Within HSE06+D3, Rn in Fm-3m is found to have a compression modulus of 2 GPa.
Within r²SCAN, ordered Ti<sub>2</sub>Mo<sub>0.5</sub>W<sub>0.5</sub>Ni in P4/mmm is found to have a compression modulus of 176 GPa.
intermetallic NiIn<sub>5</sub> in Pmma was studied in r²SCAN, where its electronic DOS in a window of about ±0.4 eV centered on the Fermi energy equals 0.389 states/eV per atom.
Within r2SCAN+D3(BJ), C<sub>38</sub>H<sub>22</sub> in P2<sub>1</sub>/c (under 0.5 GPa) is found to have a lowest zone-centre optic mode frequency (negative when imaginary) of 34.33 cm^-1.
Within PBEsol, TlCrF6 in R-3 (+0.75% biaxial strain in the (0001) plane) is found to have an atomic volume of 13.5 Å3/atom.
the tin telluride Sn<sub>3</sub>Te<sub>4</sub> in P2<sub>1</sub>/c was studied in rVV10, where its calculated energy band gap equals 0.00 eV.
Within r2SCAN+SOC, Ba3BiAs4 in Immm (remark: doubtful: it includes the strain energy of another functional's geometry) is found to have an E<sub>form</sub> of -1.01 eV per atom.
ZrSi3S8 in P2/m was studied in HISS, where its calculated energy band gap equals 0.84 eV.
intermetallic V<sub>4</sub>CrNi<sub>3</sub> in P4/mmm was studied in r²SCAN (remark: doubtful: it includes the strain energy of another functional's geometry), where its E<sub>form</sub> equals 0.01 eV per atom.
intermetallic Ni<sub>4</sub>Pt<sub>3</sub> in Imm2 was studied in PET-OMat-S (machine-learned potential), where its atomic volume equals 13.0 Å3/atom.
TaSnSi<sub>6</sub>C<sub>4</sub>Ge<sub>4</sub> in Amm2 was studied in PET-OMAD-S (machine-learned potential), where its E<sub>form</sub> equals 0.30 eV per atom.
CdGaAsSe in R3m was studied in vdW-DF2, where its compression modulus equals 40 GPa.